Simulation summary

Crystal & Case & Theory & Remark & Molecular desorption activation energy from the local Arrhenius slope at 400 °C [eV] & Common logarithm of k_des in s⁻¹ for the molecularly adsorbed species leaving intact at 250 °C & Common logarithm of k_des in s⁻¹ for the molecularly adsorbed species leaving intact at 400 °C & Common logarithm of k_des in s⁻¹ for the molecularly adsorbed species leaving intact at 550 °C \\
\hline
clean c-TaN(100), distorted & MoCl5 adsorbed on a full inhibitor layer of pyridine (bound by pyridine → C5H4N* + ½ H2; 5.2 per nm²), less one molecule per cell,, simulation cell cross-section 1.54 nm² & transition-state theory on rev-vdW-DF2//r2SCAN+rVV10 & not checked against measurements; each molecule is taken to wait as the bound ion; its electronic state is in doubt; the adsorbed precursor is ionized, so this holds only at about one per cell; the ideal slab's distortion is peculiar to this cell; with estimated vibrations & 1.81 & -0.6 & 3.3 & 5.8 \\